Task: estimate the r2SCAN+D3(BJ) result for an arsenic-on-sulfur substitution (As(S)) (site 2 of 6) in ordered WS₁.₅Te₀.₅ (P3m1) (1 of 18 replaced).
Answer: lattice constant a 3.265 angstrom, c-axis length 25.37 angstrom, average distance from the impurity site to the 3 nearest atoms 2.539 angstrom and relative change in volume per atom -0.253 %

Q: What does MS0 give for Rh₂Al₂Ge (P3̄m1)?
A: The D(E) averaged from about 0.4 eV below to about 0.4 eV above E_F is 0.406 states/eV per atom.

Task: estimate the MS-B86bl result for In substituting for Fe in cubic perovskite SrFeO3 (Pm-3m) (1 in 7) (remark: doubtful: it includes the strain energy of another functional's geometry).
Answer: energy of substitution 0.8 eV

Task: estimate the MS-B86bl result for Sc₆RuTe₂ (P6̄2m).
Answer: mean atomic volume 22 Å3/atom

Q: What does HSE06 give for a neutral native gold interstitial (Auᵢ) in Pd₃Au₈ (C2/m) (Au-rich limit, 33-atom supercell) (remark: doubtful: it includes the strain energy of another functional's geometry)?
A: The energy of formation is 4.1 eV.

Q: What does r2SCAN give for a niobium-on-cadmium substitution (Nb(Cd)) in sphalerite-type CdTe (12.5% Nb doping)?
A: The lattice constant a is 6.561 angstrom, the average distance from the impurity site to the 4 nearest atoms is 2.782 angstrom and the relative change in volume per atom is 0.157 %.

Task: estimate the r2SCAN result for Ti2Hf2MoC5 (R-3m).
Answer: lattice constant a 3.151 angstrom and c-axis length 38.64 angstrom

Q: What does r2SCAN give for TiNbNi₂Zn₂ (P3̄m1)?
A: The D(E) averaged from about 0.2 eV below to about 0.2 eV above E_F is 0.420 states/eV per atom.

Task: estimate the r2SCAN result for SrHfV₂O₈ (P1̄).
Answer: theoretical largest spacing between adjacent energy levels near the Fermi level 3.468 eV and theoretical energy of the lowest unoccupied state relative to the highest occupied state 3.468 eV

Task: estimate the r2SCAN+rVV10 result for Li substituting for Al in L12 TiAl3 (Pm-3m) (1 in 24).
Answer: D(E) averaged from about 0.4 eV below to about 0.4 eV above E_F 0.483 states/eV per atom

Task: estimate the r2SCAN result for the (100) surface of Pt4Cu3Al (C2/m) (5.9 Å film).
Answer: mean nearest-neighbour (NN) spacing 2.571 angstrom, height difference between the highest and lowest nuclei in the film 4.134 angstrom and shortest interatomic distance 2.511 angstrom

Q: What does r2SCAN give for the (110) face of FePt₄Zn (P4/mmm) (7.7 Å thick film)?
A: The D(E) averaged from about 0.2 eV below to about 0.2 eV above E_F is 0.610 states/eV per atom, the spin polarization near the Fermi level is -17.29 % and the largest local spin magnetic moment μ_spin is 3.438 Bohr magnetons.

Task: estimate the HSE12 result for the (101̄0) face of K₂MnGeF₆ (R3̄) (3.5 Å thick film).
Answer: largest local spin magnetic moment μ_spin 4.120 Bohr magnetons

Task: estimate the HSE06 result for the (001) face of HfPdAu₂ (Pmmn) (5.0 Å thick film) (remark: doubtful).
Answer: electron work function 4.6 eV

Q: What does r2SCAN+rVV10 give for the (112̄0) face of Pd₂NiAu (R3̄m) (5.5 Å thick film)?
A: The electron work function is 4.9 eV.

Q: What does HISS give for the (100) face of TaCo₄Ga₃ (I4/mmm) (6.1 Å thick film)?
A: The theoretical band-gap energy is 0.0 eV.

Q: What does PBEsol+D3(BJ) give for the (100) face of SnGe₂ (C2/m) (H-passivated thin film, t = 6.3 Å)?
A: The ionization energy is 4.5 eV.

Task: estimate the v2-sregTM result for Co₂Hf₃Si₄ (C2/m).
Answer: theoretical band-gap energy 0.0 eV

Q: What does HSE06 give for the (112̄0) face of TiTa₆Nb₂ (P3̄m1) (4.6 Å thick film) (remark: doubtful: it includes the strain energy of another functional's geometry)?
A: The surface energy γ is 2.5 J m-2.

Task: estimate the r2SCAN+rVV10 result for the (101̄0) face of NaTl₂CrCl₆ (P3̄m1) (11.9 Å thick film) (remark: doubtful: it includes the strain energy of another functional's geometry).
Answer: surface energy γ 0.2 J m-2

Task: estimate the r2SCAN result for an aluminum-on-gallium substitution (Al(Ga)) (11-fold site) in CoGa₂ (P2₁/m) (1 of 24 replaced).
Answer: lattice constant a 3.722 angstrom, b-axis lattice constant 10.34 angstrom, c-axis length 6.550 angstrom, average distance from the impurity site to the 11 nearest atoms 2.671 angstrom and relative change in volume per atom -0.088 %

Q: What does HISS give for the (010) surface of CaNi2P4 (Fddd) (6.9 Å film) (remark: doubtful: it includes the strain energy of another functional's geometry)?
A: The surface energy γ is 1.0 J m-2.

Q: What does SCAN+rVV10 give for a neutral vacancy on the nitrogen sublattice (V(N)) in Ba₂RuN₂ (I4/mmm) (25-atom host supercell)?
A: The M_tot per cell is 3 Bohr magnetons and the largest local spin magnetic moment μ_spin is 1.301 Bohr magnetons.

Task: estimate the PBEsol result for a neutral vacancy on the gallium sublattice (V(Ga)) (9-fold site) in CaNiGa₆ (P4/mmm) (32-atom host supercell).
Answer: D(E) averaged from about 0.4 eV below to about 0.4 eV above E_F 0.322 states/eV per atom

Task: estimate the MS-PBEl result for a nickel-on-magnesium substitution (Ni(Mg)) in Mg₃N₂ (Ia3̄) (1 of 24 replaced).
Answer: M_tot per cell 2.001 Bohr magnetons and largest local spin magnetic moment μ_spin 1.472 Bohr magnetons

Task: estimate the PBEsol result for a tungsten-on-niobium substitution (W(Nb)) in Nb₃Sb₂Te₅ (I4̄3m) (1 of 12 replaced).
Answer: theoretical largest spacing between adjacent energy levels near the Fermi level 0.778 eV and theoretical energy of the lowest unoccupied state relative to the highest occupied state 0.000 eV

Task: estimate the r2SCAN result for ordered Hf₀.₅Zr₁.₅N (Amm2).
Answer: theoretical band-gap energy 0.0 eV

Task: estimate the r2SCAN result for L12 HfIr₃.
Answer: theoretical band-gap energy 0.0 eV

Task: estimate the mBJ result for a neutral selenium-on-sulfur antisite (Se(S)) (next to 1 Mg and 3 Zn) in MgZn₃S₂Se₂ (R3m) (32-atom host supercell).
Answer: theoretical largest spacing between adjacent energy levels near the Fermi level 3.014 eV and theoretical energy of the lowest unoccupied state relative to the highest occupied state 3.014 eV

Q: What does PBEsol give for a thin (110)-oriented layer of VRu (~13 Å thick, outermost Ru replaced by Pt)?
A: The electron work function is 5.1 eV.

Q: What does PBEsol give for the (110) face of Ta₂MnFe (P4/mmm) (8.6 Å thick film)?
A: The net magnetization is 0.0 μB per atom.

Q: What does rVV10 give for HfZrVS6 (Cm)?
A: The E_form is -1.4 eV per atom.